Computed values

We ran r2SCAN+rVV10 on H2 adsorbed on a full inhibitor layer of octylphosphonic acid (bound by OctPO3H2 → PC8H18O3* + ½ H2; 5.4 per nm²) on clean (110) surface of tungsten (1.48 nm² surface unit cell) and found that its shortest H–W distance between the molecule and the surface (H in the molecule, W in the surface) is 1.85 Å, its maximum H–H bond extension Δr/r_0 in the molecule on adsorption is 16 % and its net Bader charge on the adsorbed molecule is -0.11 e.